First-principles data

With r2SCAN, we obtain for GdIr (space group Cmcm) a bulk elastic modulus of 107 GPa.